Compound  Space group  Case  Method  Calculated band gap [eV]  experiment
LiSrGaP2  I-4m2  -  GW (G0W0@PBE)  1.2  -
ScZn4  I4/mmm  -  PBEsol  0.0  -
Li2Zn2PAs  R3m  -  HSE06@PBE  1.7  -
PtS2  -  sheet, on the lattice of PtSe2  PBE  1.5  -
InAl5N5P  P3m1  -  HSE03  0.0  -
AlBN2  P-6m2  -  LDA  2.1  -
Zr3Ti3Hg2  R32  +2% biaxial strain parallel to (10-10)  vdW-DF-C09  0.0  -
olivine magnesium orthosilicate  -  under 7.5 GPa  r2SCAN  6.0  Mg2SiO4 (forsterite, olivine, Pnma) at ambient pressure: band gap = 8.8 eV (approximate)